the reaction Ru(C2H5)Cp(CO)2* → Ru(C2H4)Cp(CO)2* + H* on Ru(10-11) was studied in harmonic transition-state theory on r2SCAN+rVV10//rev-vdW-DF2 (remark: the same calculation in rev-vdW-DF2 missed its lab check on barriers), where its log10 of the forward rate constant in s⁻¹ (200 °C) equals 8.6, its log10 of the forward rate constant in s⁻¹ (300 °C) equals 9.2, its log10 of the forward rate constant in s⁻¹ (400 °C) equals 9.7 and its log10 of the reaction probability per collision from the gas (300 °C) equals 0.0. the dissociation of adsorbed BF into adsorbed B and F on Rh(211) was studied in harmonic transition-state theory on RPBE//rev-vdW-DF2, where its log10 of the forward rate constant in s⁻¹ (200 °C) equals -4.8, its log10 of the forward rate constant in s⁻¹ (300 °C) equals -1.7, its log10 of the forward rate constant in s⁻¹ (400 °C) equals 0.5 and its log10 of the backward rate constant in s⁻¹ (300 °C, per site at unit coverages) equals 5.6. Within harmonic transition-state theory on r2SCAN+rVV10//rev-vdW-DF2, C2H5(a) → CH3(a) + CH2(a) on the molybdenum (321) surface (remark: the same calculation in rev-vdW-DF2 missed its lab check on barriers) is found to have a log10 of the forward rate constant in s⁻¹ (200 °C) of -0.7, a log10 of the forward rate constant in s⁻¹ (300 °C) of 1.8, a log10 of the forward rate constant in s⁻¹ (400 °C) of 3.5 and a log10 of the backward rate constant in s⁻¹ (300 °C, per site at unit coverages) of -3.2. the surface reaction MoOCl2_ads → MoCl2_ads + O_ads on tetragonal MoSi2(110) terminated by both Mo and Si atoms was studied in harmonic transition-state theory on rev-vdW-DF2 (remark: this method missed its lab check on barriers), where its log10 of the forward rate constant in s⁻¹ (200 °C) equals 5.1, its log10 of the forward rate constant in s⁻¹ (300 °C) equals 6.6, its log10 of the forward rate constant in s⁻¹ (400 °C) equals 7.6 and its log10 of the backward rate constant in s⁻¹ (300 °C, per site at unit coverages) equals 7.5. Within harmonic transition-state theory on rev-vdW-DF2, the reaction Ta(CH3C(CH2)(CH3)N)(N(CH3)2)3* → Ta(N(CH3)2)3* + CH3C(CH2)(CH3)N* on Si-terminated TaSi2(10-12) (remark: this method missed its lab check on barriers; the barrier may be far too high, as the path may not begin at the reactant's lowest pose) is found to have a log10 of the forward rate constant in s⁻¹ (200 °C) of -9.0, a log10 of the forward rate constant in s⁻¹ (300 °C) of -5.4, a log10 of the forward rate constant in s⁻¹ (400 °C) of -2.8 and a log10 of the backward rate constant in s⁻¹ (300 °C, per site at unit coverages) of -18.8. the elementary step *Al(N(CH3)2)3Cl → *Al(N(CH3)2)3 + *Cl over the Al-terminated Al3Ta (110) facet was studied in harmonic transition-state theory on optB88-vdW//rev-vdW-DF2 (remark: the same calculation in rev-vdW-DF2 missed its lab check on barriers), where its log10 of the forward rate constant in s⁻¹ (200 °C) equals 6.2, its log10 of the forward rate constant in s⁻¹ (300 °C) equals 7.6, its log10 of the forward rate constant in s⁻¹ (400 °C) equals 8.5 and its log10 of the backward rate constant in s⁻¹ (300 °C, per site at unit coverages) equals 4.2. the reaction Al(N(CH3)2)(hfac)* → Al(N(CH3)2)* + hfac* on Al-terminated θ-CuAl2(001) (hfac: hexafluoroacetylacetonate) was studied in harmonic transition-state theory on optB88-vdW//rev-vdW-DF2 (remark: the same calculation in rev-vdW-DF2 missed its lab check on barriers; the barrier may be too low, as DFT didn't follow the whole path; the barrier may be far too high, as the path may not begin at the reactant's lowest pose), where its log10 of the forward rate constant in s⁻¹ (200 °C) equals 2.8, its log10 of the forward rate constant in s⁻¹ (300 °C) equals 4.5 and its log10 of the forward rate constant in s⁻¹ (400 °C) equals 5.8. Within harmonic transition-state theory on rev-vdW-DF2, Al/Sc-terminated Al3Sc(111): Al(Me-amd)(CH3)2* -> Al(CH3)2* + Me-amd* (Me-amd: N,N'-dimethylacetamidinate) (remark: this method missed its lab check on barriers) is found to have a log10 of the forward rate constant in s⁻¹ (200 °C) of 8.5, a log10 of the forward rate constant in s⁻¹ (300 °C) of 9.1, a log10 of the forward rate constant in s⁻¹ (400 °C) of 9.6, a log10 of the backward rate constant in s⁻¹ (300 °C, per site at unit coverages) of 5.9 and a log10 of the reaction probability per collision from the gas (300 °C) of -0.8. Within harmonic transition-state theory on optB88-vdW//rev-vdW-DF2, the reaction Pt(acac)* → Pt* + acac* on Pt(111) (acac: acetylacetonate) (remark: the same calculation in rev-vdW-DF2 missed its lab check on barriers) is found to have a log10 of the forward rate constant in s⁻¹ (200 °C) of 3.9, a log10 of the forward rate constant in s⁻¹ (300 °C) of 5.5, a log10 of the forward rate constant in s⁻¹ (400 °C) of 6.5 and a log10 of the backward rate constant in s⁻¹ (300 °C, per site at unit coverages) of 12.6. Within harmonic transition-state theory on rev-vdW-DF2, CoHCl(ads) → CoCl(ads) + H(ads) on CoAl(110) with mixed Al/Co termination (remark: this method missed its lab check on barriers; the program warned about an electronic state) is found to have a log10 of the forward rate constant in s⁻¹ (200 °C) of 12.9, a log10 of the forward rate constant in s⁻¹ (300 °C) of 12.9, a log10 of the forward rate constant in s⁻¹ (400 °C) of 13.0 and a log10 of the backward rate constant in s⁻¹ (300 °C, per site at unit coverages) of 10.1. Within harmonic transition-state theory on optB88-vdW//rev-vdW-DF2, the reaction AlH2F* → AlHF* + H* on W(110) (remark: the same calculation in rev-vdW-DF2 missed its lab check on barriers; no saddle, as the path falls straight to the products) is found to have a log10 of the forward rate constant in s⁻¹ (200 °C) of 12.8, a log10 of the forward rate constant in s⁻¹ (300 °C) of 12.9, a log10 of the forward rate constant in s⁻¹ (400 °C) of 12.9, a log10 of the backward rate constant in s⁻¹ (300 °C, per site at unit coverages) of 11.7 and a log10 of the reaction probability per collision from the gas (300 °C) of 0.0. Within harmonic transition-state theory on r2SCAN+rVV10//rev-vdW-DF2, splitting of chemisorbed CH3C(CH)OH into adsorbed CH3C(CH)O and a hydrogen adatom on Si-terminated CoSi2(111) (remark: the same calculation in rev-vdW-DF2 missed its lab check on barriers) is found to have a log10 of the forward rate constant in s⁻¹ (200 °C) of 9.3, a log10 of the forward rate constant in s⁻¹ (300 °C) of 10.0, a log10 of the forward rate constant in s⁻¹ (400 °C) of 10.5 and a log10 of the backward rate constant in s⁻¹ (300 °C, per site at unit coverages) of 1.6. Within harmonic transition-state theory on RPBE//rev-vdW-DF2, the reaction Ir(acac)3* → Ir(CH3C(O)CC(CH3)O)(acac)2* + H* on Ir(111) precovered with 3.7 NH per nm² (1.61 nm² cell, acac: acetylacetonate) (remark: the layer rearranges into a higher form than its reference, and a lower one may exist; the search may have missed a lower arrangement of the layer; may be too fast, as any rise to the separated fragments isn't counted; the reactant is unbound in this method, so this means little) is found to have a log10 of the forward rate constant in s⁻¹ (200 °C) of -20.9, a log10 of the forward rate constant in s⁻¹ (300 °C) of -15.6 and a log10 of the forward rate constant in s⁻¹ (400 °C) of -11.8. splitting of chemisorbed AlH2Cl into adsorbed AlHCl and a hydrogen adatom on Al-terminated RuAl(100) was studied in harmonic transition-state theory on r2SCAN+rVV10//rev-vdW-DF2 (remark: the same calculation in rev-vdW-DF2 missed its lab check on barriers), where its log10 of the forward rate constant in s⁻¹ (200 °C) equals 0.2, its log10 of the forward rate constant in s⁻¹ (300 °C) equals 2.5, its log10 of the forward rate constant in s⁻¹ (400 °C) equals 4.1, its log10 of the backward rate constant in s⁻¹ (300 °C, per site at unit coverages) equals 10.0 and its log10 of the reaction probability per collision from the gas (300 °C) equals 0.0. dissociation of adsorbed CO into adsorbed C and O atoms on the Al/Rh-terminated RhAl(110) surface was studied in harmonic transition-state theory on rev-vdW-DF2 (remark: this method missed its lab check on barriers), where its log10 of the forward rate constant in s⁻¹ (200 °C) equals -16.0, its log10 of the forward rate constant in s⁻¹ (300 °C) equals -11.1, its log10 of the forward rate constant in s⁻¹ (400 °C) equals -7.7, its log10 of the backward rate constant in s⁻¹ (300 °C, per site at unit coverages) equals 1.9 and its log10 of the reaction probability per collision from the gas (300 °C) equals -10.8. the reaction NiCp(NO)* + H* → Ni(NO)* + CpH* on Ni/Si-terminated NiSi(111) was studied in harmonic transition-state theory on r2SCAN+rVV10//rev-vdW-DF2 (remark: the same calculation in rev-vdW-DF2 missed its lab check on barriers; the path may rise further; a lower path, on which other bonds change too, may exist; only an estimate, as no saddle converged; further bonds break past the saddle), where its log10 of the forward rate constant in s⁻¹ (200 °C, per site at unit coverages) equals -7.6, its log10 of the forward rate constant in s⁻¹ (300 °C, per site at unit coverages) equals -3.9, its log10 of the forward rate constant in s⁻¹ (400 °C, per site at unit coverages) equals -1.3 and its log10 of the backward rate constant in s⁻¹ (300 °C, per site at unit coverages) equals -3.2.